First-principles data

formula & space group & functional & (ρλ)_max (worst transport axis) [×10⁻¹⁶ Ω m²] \\
\hline
Sc2MoIr5B2 & P4/mbm & r²SCAN & 48.2 \\